Computed values

With transition-state theory on HSE06-D3(BJ)//r2SCAN+rVV10, we obtain for tetrakis(ethylmethylamido)hafnium adsorbed on a full inhibitor layer of bis(dimethylamino)dimethylsilane (bound by SiMe2(NMe2)2 + H* → SiC4H12N* + C2H7N; 1.7 per nm²) on a-HfO₂ (6.7 OH/nm²) (surface cell area 1.19 nm², p = 10 Pa) (remark: not checked against measurements; one patch of a glass that a learned potential made; with estimated vibrations) a log10 of the equilibrium fractional coverage of the molecular (non-dissociated) precursor state at 250 °C, ignoring its reactions of -6.5.
With transition-state theory on rev-vdW-DF2//r2SCAN+rVV10, we obtain for ethanol adsorbed on a-Al₂O₃ (7.2 OH/nm²) (surface cell area 1.11 nm², p = 10 Pa) (remark: not checked against measurements; one patch of a glass that a learned potential made; the slab has a lower form) a log10 of the equilibrium fractional coverage of the molecular (non-dissociated) precursor state at 250 °C, ignoring its reactions of -3.9.
Calculations on MoOCl4 adsorbed on a full inhibitor layer of aniline (bound by aniline → C6H6N* + ½ H2; 2.0 per nm²), less one molecule per cell, on bare W(110) (1.48 nm² cell, gas at 10 Pa) with transition-state theory on rev-vdW-DF2//r2SCAN+rVV10 (remark: not checked against measurements; with estimated vibrations) yield a log10 of the equilibrium fractional coverage of the molecular (non-dissociated) precursor state at 400 °C, ignoring its reactions of 0.0.
With transition-state theory on r2SCAN+rVV10, we obtain for dicarbonyl(methylcyclopentadienyl)(nitrosyl)molybdenum adsorbed on clean (0001) surface of ruthenium (surface cell area 1.01 nm², p = 10 Pa) a log10 of the equilibrium fractional coverage of the molecular (non-dissociated) precursor state at 250 °C, ignoring its reactions of 0.0.
Calculations on tricarbonyl(2,3-dimethylbutadiene)ruthenium adsorbed on a full inhibitor layer of acetylacetone (enol) (bound by Hacac + NH2* → C5H7O2* + NH3; 3.4 per nm²), less one molecule per cell, on a-Si₃N₄ with an areal density of 4.3 per nm² for NH₂ and 4.3 per nm² for NH (surface cell area 1.16 nm², p = 10 Pa) with transition-state theory on rev-vdW-DF2//r2SCAN+rVV10 (remark: not checked against measurements; one patch of a glass that a learned potential made; the slab has a lower form; with estimated vibrations) yield a log10 of the equilibrium fractional coverage of the molecular (non-dissociated) precursor state at 250 °C, ignoring its reactions of -8.5.
With transition-state theory on rev-vdW-DF2//r2SCAN+rVV10, we obtain for triethylaluminium adsorbed on a full inhibitor layer of (dimethylamino)trimethylsilane (bound by SiMe3(NMe2) + H* → SiC3H9* + C2H7N; 0.7 per nm²) on methyl-functionalized amorphous SiO₂ (model of SiOCH) with 2.8 Si-CH₃/nm² and 1.4 OH/nm² (surface cell area 1.45 nm², p = 10 Pa) (remark: not checked against measurements; one patch of a glass that a learned potential made; the slab may have a lower form; with estimated vibrations) a log10 of the equilibrium fractional coverage of the molecular (non-dissociated) precursor state at 250 °C, ignoring its reactions of -9.2.
With transition-state theory on rev-vdW-DF2//r2SCAN+rVV10, we obtain for tricarbonyl(trimethylenemethane)ruthenium adsorbed on a full inhibitor layer of acetic acid (bound by AcOH → C2H3O2* + ½ H2; 6.8 per nm²) on clean (0001) surface of cobalt (surface cell area 1.47 nm², p = 10 Pa) (remark: not checked against measurements; with estimated vibrations) a log10 of the equilibrium fractional coverage of the molecular (non-dissociated) precursor state at 250 °C, ignoring its reactions of -10.5.
With transition-state theory on r2SCAN+rVV10, we obtain for tricarbonyl(trimethylenemethane)ruthenium adsorbed on a full inhibitor layer of butanal (bound by butanal → C4H7O* + ½ H2; 5.9 per nm²), less one molecule per cell, on bare Mo(110) (1.54 nm² cell, gas at 10 Pa) (remark: not checked against measurements; with estimated vibrations) a log10 of the equilibrium fractional coverage of the molecular (non-dissociated) precursor state at 250 °C, ignoring its reactions of -10.8.
With transition-state theory on optB88-vdW//r2SCAN+rVV10, we obtain for tetrakis(dimethylamido)zirconium adsorbed on a full inhibitor layer of acetylacetone (enol) (bound by Hacac → C5H7O2* + ½ H2; 3.4 per nm²), less one molecule per cell, on clean TiN(100) surface (surface cell area 1.78 nm², p = 10 Pa) (remark: not checked against measurements; with estimated vibrations) a log10 of the equilibrium fractional coverage of the molecular (non-dissociated) precursor state at 250 °C, ignoring its reactions of -7.3.
Calculations on tetrakis(ethylmethylamido)hafnium adsorbed on a full inhibitor layer of pyridine (bound by pyridine → C5H4N* + ½ H2; 4.7 per nm²), less one molecule per cell, on clean (111) surface of copper (surface cell area 1.48 nm², p = 10 Pa) with transition-state theory on r2SCAN+rVV10 (remark: not checked against measurements; with estimated vibrations) yield a log10 of the equilibrium fractional coverage of the molecular (non-dissociated) precursor state at 250 °C, ignoring its reactions of -6.5.